Computed values

rhombohedral CsPt2S3 (R-3m) was studied in r²SCAN, where its electronic permittivity equals 7.14, its lowest optical vibration equals 34 cm⁻¹, its highest vibration at Γ, with the longitudinal shift equals 351 cm⁻¹, its largest principal refractive index equals 2.97 and its mean Born charge of Pt equals 0.69 e.

Within HSE06, rutile-type ZrO2 (P42/mnm) is found to have an electronic permittivity of 4.33, a lowest optical vibration at Γ of 129 cm⁻¹ and a highest vibration at Γ, with the longitudinal shift of 786 cm⁻¹. Measurements on ZrO2 (phase not stated) find an electronic permittivity of 4.8 (refractive index squared).